Calculated properties

Task: estimate the DD-RSH-CAM result for In2GaAl2B3P8 [No. 16].
Answer: calculated band gap 1.3 eV

Q: What does HSE06 give for YUBi2 [No. 123]?
A: The calculated band gap is 0.0 eV.

Q: What does PBEsol give for L12 Pd3Fe [Pm-3m]?
A: The calculated band gap is 0.0 eV.
In the lab, Pd3Fe (Pm-3m) shows a band gap of 0 eV (a metal, no gap).

Q: What does HSE06 give for Cs4Co2SeS3F2 [No. 8]?
A: The calculated band gap is 2.0 eV.